{"compound": "Mo-Cr-Rh compound MoCr3Rh4", "space_group": "No. 139", "method": "r²SCAN", "E_form [eV atom⁻¹]": -0.14}
{"compound": "Fe-Co compound FeCo7", "space_group": "No. 69", "method": "r²SCAN", "unscreened Drude plasma energy [eV]": 7.00, "smallest principal Drude plasma energy ħω_p [eV]": 6.85, "lowest bulk plasmon energy [eV]": 12.07, "Q_LSP (−ε′/ε″) at 633 nm": 0.42, "α_s (opaque sample) [%]": 31, "VLT (10 nm film) [%]": 22}
{"compound": "Y-Sc compound YSc2", "space_group": "No. 166", "method": "r²SCAN", "Fermi-level density of states [per eV per atom]": 0.81}
{"compound": "barium zirconium vanadium oxide (Ba3Zr2VO9)", "space_group": "No. 12", "method": "r²SCAN+U shifted to the HSE06 gap", "static refractive index n(0)": 2.11, "high-frequency relative permittivity": 4.43, "RI at 589 nm": 2.16, "static electronic birefringence": 0.057, "birefringence at a wavelength of 589 nm": 0.069, "direct absorption edge (α = 1 μm⁻¹) [eV]": 4.09}
{"compound": "K2NaCo(CN)6", "space_group": "P21/c", "method": "r²SCAN", "density of states effective mass for electrons [m0]": 22, "effective density of states in the conduction band at 300 K [per cm³]": 2.6e+21, "energy separation to the next conduction band [eV]": 0.00, "effective mass of holes [m0]": 12, "density of states effective mass of holes [m0]": 11, "N_v at 300 K [per cm³]": 9.1e+20}
{"compound": "Y-Sc-Ag compound YSc2Ag3", "space_group": "No. 123", "method": "r²SCAN", "incompressibility [GPa]": 83}
{"compound": "CrNbSe4", "space_group": "P2/m", "method": "r²SCAN+rVV10", "average Cr Bader charge [e]": 1.21, "average Nb Bader charge [e]": 1.74, "average Se Bader charge [e]": -0.74}
{"compound": "IO12P3Pb5", "space_group": "No. 176", "method": "r²SCAN", "average Pb Bader charge [e]": 1.48, "average P Bader charge [e]": 3.84, "average O Bader charge [e]": -1.53, "average I Bader charge [e]": -0.54}
{"compound": "C38H32O4Si4", "space_group": "No. 2", "method": "r²SCAN+rVV10", "effective hole mass along a direction 10° from the a axis [m0]": 2.5, "effective hole mass at 10 degrees from the direction perpendicular to the a–c plane [m0]": 10}
{"compound": "Li-Sn compound Li7Sn2", "space_group": "No. 65", "method": "r²SCAN", "Fermi-level DOS projected onto Sn 5s orbitals (per eV per Sn atom)": 0.013, "Fermi-level DOS projected onto Sn 5p orbitals (per eV per Sn atom)": 0.32}
{"compound": "La-Sc-Mg compound La3ScMg2", "space_group": "No. 123", "method": "r²SCAN", "minimum La–Mg interatomic distance [Å]": 3.42, "minimum La–Sc interatomic distance [Å]": 3.46}
{"compound": "Br3ClI", "space_group": "No. 1", "method": "r²SCAN+rVV10", "atomic volume [Å^3/atom]": 34.3}